First-principles data

compound  symmetry  case  functional  remark  result
Ga5IrZr  P4/mmm  (001) in-plane biaxial strain of -1%  r²SCAN  doubtful  elastic strain energy 2.128 meV per atom
Al5Cu3Ag2  Cm  (100) in-plane biaxial strain of -1.6%  PET-OMAD-S (machine-learned potential)  -  elastic strain energy 4.311 meV per atom; avg. in-plane stress (+ = tension) -2.885 GPa
Fe2Pd3Pt2Ni  Amm2  -4.5% uniaxial strain along [010]  EAM (force field)  -  elastic strain energy 15.69 meV per atom; applied uniaxial stress (σ > 0 for tension) -8.700 GPa
Nb3GeO6  P6_322  (0001) in-plane biaxial strain of +1.6%  SevenNet-l3i5 (machine-learned potential)  -  elastic strain energy 6.207 meV per atom; avg. in-plane stress (+ = tension) 4.578 GPa
hexagonal-diamond Ge  P63/mmc  +1.5% biaxial strain in the (11-20) plane  GFN1-xTB (tight binding)  -  elastic strain energy 4.340 meV per atom; avg. in-plane stress (+ = tension) 1.900 GPa
δ-Ni2Al3  -  under +2.25% shear between [1-100] and [0001]  MACE-MPA-0 (machine-learned potential)  -  elastic strain energy 1.936 meV per atom; tangential stress 1.991 GPa
TaBiBa2O6  Pmm2  -3% [010] uniaxial strain  PBEsol  -  elastic strain energy 3.222 meV per atom; applied uniaxial stress (σ > 0 for tension) -1.926 GPa
NbAs  I41md  +3.38% shear strain between [001] and [110]  WC  -  elastic strain energy 4.756 meV per atom; tangential stress 2.888 GPa
AlGa5As4Sb2  P3m1  under biaxial strain of +2.4% in the (0001) plane, other dimensions fixed  N12  -  elastic strain energy 11.77 meV per atom; avg. in-plane stress (+ = tension) 3.248 GPa
ordered Mg0.75Zn0.25O  Pmmm  under biaxial strain of +2% in the (100) plane, other dimensions fixed  PBEsol  -  elastic strain energy 8.808 meV per atom; avg. in-plane stress (+ = tension) 7.551 GPa
molybdite (MoO3)  -  (100) in-plane biaxial strain of -0.8%  r2SCAN+rVV10  -  elastic strain energy 1.278 meV per atom; avg. in-plane stress (+ = tension) -2.072 GPa
Cu3Au  I4/mmm  +3% [001] uniaxial strain  EAM (force field)  -  elastic strain energy 3.092 meV per atom; applied uniaxial stress (σ > 0 for tension) 2.633 GPa
Sb4S3Se2Te  P3m1  +0.75% uniaxial strain along [1-100]  BEEF-vdW  -  elastic strain energy 0.267 meV per atom; applied uniaxial stress (σ > 0 for tension) 0.373 GPa
Sn3Si6C  Imm2  (001) in-plane biaxial strain of -0.5%  PET-OMAD-S (machine-learned potential)  -  elastic strain energy 0.373 meV per atom; avg. in-plane stress (+ = tension) -0.574 GPa
CrNa2O4  R-3  (0001) in-plane biaxial strain of +0.5%  r²SCAN  -  elastic strain energy 0.160 meV per atom; avg. in-plane stress (+ = tension) 0.350 GPa
hexagonal FeGe  P6/mmm  ε = +2.4% along [11-20], all other strain components zero  PBEsol  doubtful  elastic strain energy 7.007 meV per atom
MnAl  P4/mmm  (001) in-plane biaxial strain of +1.2%  PET-OMat-S (machine-learned potential)  not the ground state; doubtful: it relaxed to a cell whose proportions differ from the given one's by over 8%  elastic strain energy 3.112 meV per atom; avg. in-plane stress (+ = tension) 2.769 GPa
BaAl4O7  C2/c  +3.6% uniaxial strain along [001]  rigid-ion Morse (force field)  -  elastic strain energy 6.304 meV per atom; applied uniaxial stress (σ > 0 for tension) 4.438 GPa
SnTi2Ca2O8  C2/m  +1.5% [001] uniaxial strain  MACE-MPA-0+D3(BJ) (machine-learned potential)  -  elastic strain energy 1.558 meV per atom; applied uniaxial stress (σ > 0 for tension) 2.571 GPa
Fe2B  I4/mcm  under biaxial strain of +2.4% in the (001) plane, other dimensions fixed  PBEsol  -  elastic strain energy 18.63 meV per atom; avg. in-plane stress (+ = tension) 13.60 GPa
AlPt2  Pmma  (001) in-plane biaxial strain of -1.5%  PET-OMAD-S (machine-learned potential)  -  elastic strain energy 7.682 meV per atom; avg. in-plane stress (+ = tension) -5.715 GPa
W3MoSe4Te4  Cm  +1% uniaxial strain along [100]  r2SCAN+D3(BJ)  -  elastic strain energy 0.234 meV per atom; applied uniaxial stress (σ > 0 for tension) 0.403 GPa
Al2NP  R3m  (10-10) in-plane biaxial strain of +1.6%  PBEsol+D3  -  elastic strain energy 5.623 meV per atom; avg. in-plane stress (+ = tension) 3.764 GPa
rock salt ZnO  Fm-3m  ε = +1.5% along [001], all other strain components zero  PBEsol  -  elastic strain energy 0.938 meV per atom; applied uniaxial stress (σ > 0 for tension) 3.540 GPa
PtCu5Al4  P3m1  -3.6% biaxial strain in the (0001) plane  SevenNet-l3i5 (machine-learned potential)  -  elastic strain energy 31.15 meV per atom; avg. in-plane stress (+ = tension) -11.18 GPa
ordered GaP0.875Sb0.125  I-42m  (001) in-plane biaxial strain of +0.8%  PET-OMAD-S (machine-learned potential)  -  elastic strain energy 0.953 meV per atom; avg. in-plane stress (+ = tension) 0.899 GPa
Cu5AgNi2  C2/m  (010) in-plane biaxial strain of +1%  r²SCAN  doubtful  elastic strain energy 1.945 meV per atom; avg. in-plane stress (+ = tension) 2.634 GPa
orthorhombic tridymite (SiO2)  C222_1  (010) in-plane biaxial strain of +1.6%  non-SCC DFTB (tight binding)  -  elastic strain energy 0.568 meV per atom; avg. in-plane stress (+ = tension) 0.406 GPa
ordered PbS0.2Te0.4Se0.4  Imm2  +1.5% [010] uniaxial strain  PBEsol  -  elastic strain energy 2.434 meV per atom; applied uniaxial stress (σ > 0 for tension) 1.722 GPa
Rh7Au  Fm-3m  ε = +2.4% along [110], all other strain components zero  SevenNet-0 (machine-learned potential)  -  elastic strain energy 8.266 meV per atom; applied uniaxial stress (σ > 0 for tension) 7.124 GPa
Hg6Mg2Sr  Immm  under biaxial strain of +3.6% in the (001) plane, other dimensions fixed  PET-OMAD-S (machine-learned potential)  doubtful: it relaxed to a cell whose proportions differ from the given one's by over 8%  elastic strain energy 14.93 meV per atom; avg. in-plane stress (+ = tension) 2.515 GPa
Al3Ni  Pmmm  (010) in-plane biaxial strain of -1.6%  EAM (force field)  -  elastic strain energy 2.702 meV per atom; avg. in-plane stress (+ = tension) -2.162 GPa